Simulation summary

otherwise H-terminated Si(001)-2×1 with +3.0% in-plane strain, reaction Cl* + H* → HCl(g) (recombinative desorption) with one atom from each of two neighbouring top atoms that aren't dimerised (SiH-Cl and SiH-H), A = 2.51 nm² per surface cell by RPBE//r²SCAN+rVV10 (remark: not checked against measurements) → reaction energy (to the separated products) 0.52 eV, reaction energy (to the adsorbed products, before desorption) 0.60 eV, desorption energy of the gaseous product -0.08 eV
gas-phase dissociative electron attachment e⁻ + In(NEtMe)3 → In(NEtMe)2 + NEtMe⁻ by B2GP-PLYP-D3(BJ)//ωB97X-D3(BJ) (remark: not checked against measurements) → thermochemical threshold energy at 0 K 1.78 eV
AlHBr<sub>2</sub>(ads) → AlBr<sub>2</sub>(ads) + H(ads) on the W(110) surface by rev-vdW-DF2 (remark: this method puts whole depositions too far uphill; a bond is so stretched that an adsorbate may be little more than its pieces) → reaction energy (each species adsorbed separately) -0.41 eV
surface reaction SiCl<sub>2</sub>I* → SiCl<sub>2</sub>* + I* on the Si-terminated MnP-type RhSi(011) surface (axes b < a < c) by rev-vdW-DF2 (remark: this method missed its lab check) → activation barrier from the adsorbed reactant 0.01 eV
interstitial C at the interfaces of SiO<sub>2</sub> with both polar surfaces of 4H-SiC, 0.7 Å into the 4H-SiC from interface 2, the C face, (000-1), of 4H-SiC against SiO2, bonded to 1 C + 3 Si at charge +2, bonded to 1 C + 1 H + 2 Si at charge -2 by hybrid DFT (HSE06) (remark: one site in one model; one charge is only metastable; the defect moves or rebonds away from this site; its depth differs with its charge; this method missed its lab check) → transition level above valence band of 4H-SiC (-1/-2) 3.66 eV, transition level below conduction band of 4H-SiC (-1/-2) -0.52 eV, transition level above valence band of amorphous SiO2 (-1/-2) 6.01 eV, transition level below conduction band of amorphous SiO2 (-1/-2) 1.46 eV
CF4 adsorbed on α-quartz SiO2(0001) with 9.7 geminal silanols per nm², coverage 0.70 per nm², intact by r²SCAN+rVV10 → shortest nonbonded distance from adsorbate F to surface Si 3.23 Å, largest change in C-F bond length on adsorption 0.009 Å
Ta (Im-3m), B interstitial at the 1/2⟨111⟩ edge dislocation, b = 1/2⟨111⟩, line direction ⟨112⟩, slip plane (110), defect spacing of 8.0 Å along the line by DFT (PBEsol) (remark: the same calculation in r2SCAN missed its lab check) → binding energy to the dislocation (positive if they attract) 1.02 eV
the gas-phase reaction AuMe3(PH3) → AuMe3 + PH3 by r²SCAN-D4//PBE0-D3(BJ) (remark: this method missed its lab check) → bond dissociation enthalpy at 298 K 119.9 kJ/mol